Simulation summary

r²SCAN-D4//ωB97X-D3(BJ) predicts that the gas-phase dissociation MoPhF5 → MoPhF4 + F (remark: not checked against measurements) has an energy required to break the bond at T = 0 K of 3.46 eV.